Calculated properties

r2SCAN+rVV10 gives rhombohedral CaYbAsCl (R3m) a Ca-3d N(E_F) per eV per Ca atom of 0.013, an Yb-5d N(E_F) per eV per Yb atom of 0.012, an Yb-4f N(E_F) per eV per Yb atom of 1.46, an As-4s N(E_F) per eV per As atom of 0.00, an As-4p N(E_F) per eV per As atom of 0.012 and a Cl-3p N(E_F) per eV per Cl atom of 0.002. r²SCAN predicts that orthorhombic EuReO₄ (Cmcm) has a Eu-5d N(E_F) per eV per Eu atom of 0.051, a Eu-4f N(E_F) per eV per Eu atom of 3.51, a Re-5d N(E_F) per eV per Re atom of 0.76 and an O-2p N(E_F) per eV per O atom of 0.13. r²SCAN predicts that tetragonal Ag₆GeO₄(SO₄) (I4₁/amd) has an Ag-4d N(E_F) per eV per Ag atom of 0.024, a Ge-4s N(E_F) per eV per Ge atom of 0.002, a Ge-4p N(E_F) per eV per Ge atom of 0.00, a S-3p N(E_F) per eV per S atom of 0.00 and an O-2p N(E_F) per eV per O atom of 0.016. r²SCAN predicts that orthorhombic Y₂Rh₂Ir₃B₄ (Fmmm) has an Y-4d N(E_F) per eV per Y atom of 0.57, a Rh-4d N(E_F) per eV per Rh atom of 0.20, an Ir-5d N(E_F) per eV per Ir atom of 0.20 and a B-2p N(E_F) per eV per B atom of 0.13. r²SCAN gives orthorhombic ScIr₆Al₅ (Immm) a Sc-3d N(E_F) per eV per Sc atom of 0.13, an Ir-5d N(E_F) per eV per Ir atom of 0.23 and an Al-3p N(E_F) per eV per Al atom of 0.052. r²SCAN gives rhombohedral Fe₂Bi₃ (R3̄c) a Fe-3d N(E_F) per eV per Fe atom of 0.81, a Bi-6s N(E_F) per eV per Bi atom of 0.021 and a Bi-6p N(E_F) per eV per Bi atom of 0.29. r²SCAN gives tetragonal SrIr₄Sn₆ (I4̄2m) a Sr-4d N(E_F) per eV per Sr atom of 0.12, an Ir-5d N(E_F) per eV per Ir atom of 0.19, a Sn-5s N(E_F) per eV per Sn atom of 0.019 and a Sn-5p N(E_F) per eV per Sn atom of 0.17. r²SCAN predicts that orthorhombic YRu₂B₂ (Fddd) has an Y-4d N(E_F) per eV per Y atom of 0.18, a Ru-4d N(E_F) per eV per Ru atom of 0.42 and a B-2p N(E_F) per eV per B atom of 0.094. r²SCAN gives monoclinic Fe₃Al₄ (C2/m) a Fe-3d N(E_F) per eV per Fe atom of 0.40 and an Al-3p N(E_F) per eV per Al atom of 0.14. r2SCAN+rVV10 gives triclinic BaTa₄S₈ (P1̄) a Ba-5d N(E_F) per eV per Ba atom of 0.097, a Ta-5d N(E_F) per eV per Ta atom of 0.89 and a S-3p N(E_F) per eV per S atom of 0.12. r²SCAN gives hexagonal LaAgGa (P6̄m2) a La-5d N(E_F) per eV per La atom of 0.74, a La-4f N(E_F) per eV per La atom of 0.067, an Ag-4d N(E_F) per eV per Ag atom of 0.035, a Ga-4s N(E_F) per eV per Ga atom of 0.015 and a Ga-4p N(E_F) per eV per Ga atom of 0.26. r²SCAN gives Pd9Pt2Sb (P4/mmm) a Pd-4d N(E_F) per eV per Pd atom of 0.93, a Pt-5d N(E_F) per eV per Pt atom of 1.34, a Sb-5s N(E_F) per eV per Sb atom of 0.073 and a Sb-5p N(E_F) per eV per Sb atom of 0.27. r²SCAN predicts that orthorhombic TiMo₃Mn₂B₄ (Amm2) has a Ti-3d N(E_F) per eV per Ti atom of 0.65, a Mo-4d N(E_F) per eV per Mo atom of 0.56, a Mn-3d N(E_F) per eV per Mn atom of 0.55 and a B-2p N(E_F) per eV per B atom of 0.069. r²SCAN predicts that monoclinic Zr₂Nb (C2/m) has a Zr-4d N(E_F) per eV per Zr atom of 0.99 and a Nb-4d N(E_F) per eV per Nb atom of 1.29. r2SCAN+rVV10 predicts that orthorhombic SbSe₂ (Cmcm) has a Sb-5s N(E_F) per eV per Sb atom of 0.18, a Sb-5p N(E_F) per eV per Sb atom of 0.096 and a Se-4p N(E_F) per eV per Se atom of 0.50. r²SCAN gives orthorhombic Ba₃CaZn₃ (Cmcm) a Ba-5d N(E_F) per eV per Ba atom of 1.21, a Ca-3d N(E_F) per eV per Ca atom of 0.63 and a Zn-3d N(E_F) per eV per Zn atom of 0.004. r²SCAN predicts that tetragonal HfNiPt₆ (P4/mmm) has a Hf-5d N(E_F) per eV per Hf atom of 0.31, a Ni-3d N(E_F) per eV per Ni atom of 1.55 and a Pt-5d N(E_F) per eV per Pt atom of 0.88. r²SCAN predicts that tetragonal ScPdIn₂ (I4/mmm) has a Sc-3d N(E_F) per eV per Sc atom of 1.09, a Pd-4d N(E_F) per eV per Pd atom of 0.31, an In-5s N(E_F) per eV per In atom of 0.062 and an In-5p N(E_F) per eV per In atom of 0.41. r²SCAN gives triclinic LaAg₂ZnF₈ (P1̄) an Ag-4d N(E_F) per eV per Ag atom of 2.24, a La-5d N(E_F) per eV per La atom of 0.035, a La-4f N(E_F) per eV per La atom of 0.013, a Zn-3d N(E_F) per eV per Zn atom of 0.048 and a F-2p N(E_F) per eV per F atom of 0.25. r2SCAN+U gives monoclinic Mn₃O₅F (C2/m) a Mn-3d N(E_F) per eV per Mn atom of 0.25, an O-2p N(E_F) per eV per O atom of 0.071 and a F-2p N(E_F) per eV per F atom of 0.061. r²SCAN gives Ag6TaF12 (R-3) an Ag-4d N(E_F) per eV per Ag atom of 0.77, a Ta-5d N(E_F) per eV per Ta atom of 0.023 and a F-2p N(E_F) per eV per F atom of 0.15. r²SCAN predicts that Ir3Pt (R-3m) has an Ir-5d N(E_F) per eV per Ir atom of 0.97 and a Pt-5d N(E_F) per eV per Pt atom of 1.02. r²SCAN predicts that tetragonal Zr₆AuAl (P4/mmm) has a Zr-4d N(E_F) per eV per Zr atom of 0.90, an Au-5d N(E_F) per eV per Au atom of 0.13 and an Al-3p N(E_F) per eV per Al atom of 0.18. r²SCAN predicts that orthorhombic CoPt (Pmma) has a Co-3d N(E_F) per eV per Co atom of 0.89 and a Pt-5d N(E_F) per eV per Pt atom of 0.26.